Computed values

## orthorhombic Ca<sub>2</sub>ZrO<sub>4</sub> in Pbam, no. 55
r2SCAN results
elastic constant C<sub>11</sub>: 264 GPa
elastic constant C<sub>12</sub>: 86.6 GPa
elastic constant C<sub>13</sub>: 63.8 GPa
elastic constant C<sub>22</sub>: 179 GPa
elastic constant C<sub>23</sub>: 90.0 GPa
elastic constant C<sub>33</sub>: 298 GPa

## Sc4RhAu2Zn in R-3m
r2SCAN results
elastic constant C<sub>11</sub>: 173 GPa
elastic constant C<sub>12</sub>: 89.6 GPa
elastic constant C<sub>13</sub>: 72.8 GPa
elastic constant C<sub>33</sub>: 194 GPa
elastic constant C<sub>44</sub>: 29.4 GPa
elastic constant C<sub>14</sub>: -8.4 GPa

## orthorhombic Y<sub>2</sub>CuS in Cmcm, no. 63
r2SCAN results
elastic constant C<sub>11</sub>: 137 GPa
elastic constant C<sub>12</sub>: 39.6 GPa
elastic constant C<sub>13</sub>: 80.6 GPa
elastic constant C<sub>22</sub>: 150 GPa
elastic constant C<sub>23</sub>: 50.8 GPa
elastic constant C<sub>33</sub>: 135 GPa

## monoclinic C<sub>3</sub>H<sub>6</sub>Cl<sub>4</sub>CuN<sub>2</sub>O in P2<sub>1</sub>/c, no. 14
r2SCAN+rVV10 results
elastic constant C<sub>46</sub>: 2.3 GPa

## monoclinic CaY<sub>2</sub>ZrAs<sub>4</sub> in P2/m, no. 10
r2SCAN results
elastic constant C<sub>44</sub>: 66.9 GPa
elastic constant C<sub>55</sub>: 68.3 GPa
elastic constant C<sub>66</sub>: 55.4 GPa
elastic constant C<sub>15</sub>: -21.3 GPa
elastic constant C<sub>25</sub>: 19.5 GPa
elastic constant C<sub>35</sub>: -2.2 GPa

## monoclinic C<sub>10</sub>H<sub>10</sub>CoN<sub>4</sub>O<sub>4</sub> in P2<sub>1</sub>/c, no. 14
r2SCAN+rVV10 results
elastic constant C<sub>11</sub>: 62.8 GPa
elastic constant C<sub>12</sub>: 21.9 GPa
elastic constant C<sub>13</sub>: 41.3 GPa
elastic constant C<sub>22</sub>: 62.6 GPa
elastic constant C<sub>23</sub>: 26.8 GPa
elastic constant C<sub>33</sub>: 62.0 GPa

## ScFeP in P-62m
r2SCAN results
elastic constant C<sub>11</sub>: 241 GPa
elastic constant C<sub>12</sub>: 70.8 GPa
elastic constant C<sub>13</sub>: 75.2 GPa
elastic constant C<sub>33</sub>: 232 GPa
elastic constant C<sub>44</sub>: 120 GPa

## triclinic Cs<sub>3</sub>Mn<sub>3</sub>V<sub>4</sub>O<sub>16</sub> in P-1, no. 2
r2SCAN+U results
elastic constant C<sub>44</sub>: 14.4 GPa
elastic constant C<sub>55</sub>: 15.1 GPa
elastic constant C<sub>66</sub>: 25.6 GPa
elastic constant C<sub>14</sub>: 1.2 GPa
elastic constant C<sub>15</sub>: 0.5 GPa
elastic constant C<sub>16</sub>: -5.0 GPa

## monoclinic SrLa<sub>5</sub>Se<sub>6</sub> in C2/m, no. 12
r2SCAN+rVV10 results
elastic constant C<sub>46</sub>: 28.1 GPa

## CoMn2Ti3(PO4)6 in P1
r2SCAN+U results
elastic constant C<sub>11</sub>: 197 GPa
elastic constant C<sub>12</sub>: 91.7 GPa
elastic constant C<sub>13</sub>: 91.0 GPa
elastic constant C<sub>22</sub>: 207 GPa
elastic constant C<sub>23</sub>: 92.4 GPa
elastic constant C<sub>33</sub>: 209 GPa

## monoclinic NbVO<sub>4</sub> in C2/m, no. 12
r2SCAN+U results
elastic constant C<sub>44</sub>: 42.7 GPa
elastic constant C<sub>55</sub>: 46.6 GPa
elastic constant C<sub>66</sub>: 49.9 GPa
elastic constant C<sub>15</sub>: -3.6 GPa
elastic constant C<sub>25</sub>: -2.8 GPa
elastic constant C<sub>35</sub>: 8.6 GPa

## YMg2CBi in P4/mmm
r2SCAN results
elastic constant C<sub>11</sub>: 147 GPa
elastic constant C<sub>12</sub>: 55.9 GPa
elastic constant C<sub>13</sub>: 35.0 GPa
elastic constant C<sub>33</sub>: 157 GPa
elastic constant C<sub>44</sub>: 62.8 GPa
elastic constant C<sub>66</sub>: 85.1 GPa

## orthorhombic Pt<sub>5</sub>Ag<sub>3</sub> in Amm2, no. 38
r2SCAN results
elastic constant C<sub>44</sub>: 74.4 GPa
elastic constant C<sub>55</sub>: 36.6 GPa
elastic constant C<sub>66</sub>: 80.1 GPa

## Y2Rh5Ga2Sb in P4/mbm
r2SCAN results
elastic constant C<sub>11</sub>: 220 GPa
elastic constant C<sub>12</sub>: 116 GPa
elastic constant C<sub>13</sub>: 119 GPa
elastic constant C<sub>33</sub>: 247 GPa
elastic constant C<sub>44</sub>: 58.2 GPa
elastic constant C<sub>66</sub>: 79.2 GPa

## MgSi16O32 in P2/m
r2SCAN results
elastic constant C<sub>11</sub>: 24.5 GPa
elastic constant C<sub>12</sub>: -0.6 GPa
elastic constant C<sub>13</sub>: 24.7 GPa
elastic constant C<sub>22</sub>: 77.7 GPa
elastic constant C<sub>23</sub>: -1.2 GPa
elastic constant C<sub>33</sub>: 40.3 GPa

## Sr2BiInS5 in Cmc21
r2SCAN+rVV10 results
elastic constant C<sub>44</sub>: 25.5 GPa
elastic constant C<sub>55</sub>: 37.4 GPa
elastic constant C<sub>66</sub>: 27.0 GPa

## orthorhombic Mn<sub>3</sub>Fe in Immm, no. 71
r2SCAN results
elastic constant C<sub>11</sub>: 120 GPa
elastic constant C<sub>12</sub>: 64.9 GPa
elastic constant C<sub>13</sub>: 74.5 GPa
elastic constant C<sub>22</sub>: 161 GPa
elastic constant C<sub>23</sub>: 28.1 GPa
elastic constant C<sub>33</sub>: 214 GPa

## Sc8C2N3 in C2/m
r2SCAN results
elastic constant C<sub>46</sub>: -11.1 GPa

## corkite (PbFe<sub>3</sub>(PO<sub>4</sub>)(SO<sub>4</sub>)(OH)<sub>6</sub>)
r2SCAN+U results
elastic constant C<sub>11</sub>: 150 GPa
elastic constant C<sub>12</sub>: 43.2 GPa
elastic constant C<sub>13</sub>: 41.6 GPa
elastic constant C<sub>33</sub>: 109 GPa
elastic constant C<sub>44</sub>: 44.4 GPa
elastic constant C<sub>14</sub>: -1.4 GPa

## Ba8ZnSn2 in C2/m
r2SCAN results
elastic constant C<sub>44</sub>: 12.7 GPa
elastic constant C<sub>55</sub>: 7.1 GPa
elastic constant C<sub>66</sub>: 13.5 GPa
elastic constant C<sub>15</sub>: -2.3 GPa
elastic constant C<sub>25</sub>: -0.5 GPa
elastic constant C<sub>35</sub>: -1.2 GPa

## Ni3AuSi6 in R-3m
r2SCAN results
elastic constant C<sub>11</sub>: 276 GPa
elastic constant C<sub>12</sub>: 138 GPa
elastic constant C<sub>13</sub>: 75.7 GPa
elastic constant C<sub>33</sub>: 353 GPa
elastic constant C<sub>44</sub>: 41.0 GPa
elastic constant C<sub>14</sub>: -1.6 GPa

## parkerite-type Ni<sub>3</sub>Bi<sub>2</sub>Se<sub>2</sub>
r2SCAN results
elastic constant C<sub>46</sub>: 8.4 GPa

## K2HfBr2Cl4 in C2/m
r2SCAN+rVV10 results
elastic constant C<sub>44</sub>: 2.6 GPa
elastic constant C<sub>55</sub>: 5.2 GPa
elastic constant C<sub>66</sub>: 4.3 GPa
elastic constant C<sub>15</sub>: -2.4 GPa
elastic constant C<sub>25</sub>: 0.3 GPa
elastic constant C<sub>35</sub>: 2.4 GPa

## tetragonal ZrFe<sub>2</sub>SiP in I4mm, no. 107
r2SCAN results
elastic constant C<sub>11</sub>: 305 GPa
elastic constant C<sub>12</sub>: 76.8 GPa
elastic constant C<sub>13</sub>: 64.3 GPa
elastic constant C<sub>33</sub>: 268 GPa
elastic constant C<sub>44</sub>: 116 GPa
elastic constant C<sub>66</sub>: 139 GPa

## L12 Cu<sub>3</sub>Au in Pm-3m, no. 221
r2SCAN results
elastic constant C<sub>11</sub>: 201 GPa
elastic constant C<sub>12</sub>: 141 GPa
elastic constant C<sub>44</sub>: 74.0 GPa
experiment: C11 = 190.7 GPa (single crystal), C12 = 138.3 GPa (fcc, single crystal, ordered), C44 = 66.3 GPa (fcc, single crystal, ordered)

## orthorhombic Mg<sub>3</sub>Pt<sub>2</sub>Cu in Cmmm, no. 65
r2SCAN results
elastic constant C<sub>44</sub>: 80.5 GPa
elastic constant C<sub>55</sub>: 81.5 GPa
elastic constant C<sub>66</sub>: 9.8 GPa

## VNi4Zn in C2/m
r2SCAN results
elastic constant C<sub>46</sub>: -34.6 GPa

## LaZnSi in P63/mmc
r2SCAN results
elastic constant C<sub>11</sub>: 180 GPa
elastic constant C<sub>12</sub>: 40.8 GPa
elastic constant C<sub>13</sub>: 41.8 GPa
elastic constant C<sub>33</sub>: 131 GPa
elastic constant C<sub>44</sub>: 61.2 GPa

## monoclinic Mg<sub>2</sub>Ag<sub>2</sub>Au in C2/m, no. 12
r2SCAN results
elastic constant C<sub>11</sub>: 126 GPa
elastic constant C<sub>12</sub>: 80.2 GPa
elastic constant C<sub>13</sub>: 53.6 GPa
elastic constant C<sub>22</sub>: 103 GPa
elastic constant C<sub>23</sub>: 72.6 GPa
elastic constant C<sub>33</sub>: 127 GPa

## tetragonal Ba<sub>2</sub>HfO<sub>2</sub>S<sub>2</sub> in I4/mmm, no. 139
r2SCAN results
elastic constant C<sub>11</sub>: 182 GPa
elastic constant C<sub>12</sub>: 89.8 GPa
elastic constant C<sub>13</sub>: 27.1 GPa
elastic constant C<sub>33</sub>: 114 GPa
elastic constant C<sub>44</sub>: 30.4 GPa
elastic constant C<sub>66</sub>: 99.1 GPa

## trigonal Gd<sub>2</sub>O<sub>2</sub>(CN<sub>2</sub>) (gadolinium dioxymonocyanamide) in P-3m1, no. 164
r2SCAN results
elastic constant C<sub>11</sub>: 183 GPa
elastic constant C<sub>12</sub>: 88.3 GPa
elastic constant C<sub>13</sub>: 86.8 GPa
elastic constant C<sub>33</sub>: 228 GPa
elastic constant C<sub>44</sub>: 9.2 GPa
elastic constant C<sub>14</sub>: -3.0 GPa

## tetragonal WRh<sub>2</sub>Pt<sub>6</sub> in P4<sub>2</sub>/mnm, no. 136
r2SCAN results
elastic constant C<sub>11</sub>: 432 GPa
elastic constant C<sub>12</sub>: 183 GPa
elastic constant C<sub>13</sub>: 227 GPa
elastic constant C<sub>33</sub>: 406 GPa
elastic constant C<sub>44</sub>: 134 GPa
elastic constant C<sub>66</sub>: 91.8 GPa